Simulation summary

1. CuTaO3 (space group C2/m): r²SCAN lattice thermal conductivity in its best direction at 300 K by the Boltzmann equation in r2SCAN 5.05 W/(m K)
2. CsAlS2 (space group C2/c): r2SCAN+rVV10 calculated Kane energy of the transition across the least direct gap 0.00 eV
3. CsNdCdTe₃ (space group No. 63): r2SCAN+rVV10 density 5.58 g/cm³, energy above competing phases -23 meV/atom; vs experiment: density 5.596 g/cm³ (orthorhombic, X-ray density)
4. Au₂Cd₃In (space group No. 156): r2SCAN, from the Fermi surface mean plasma frequency 7.92 eV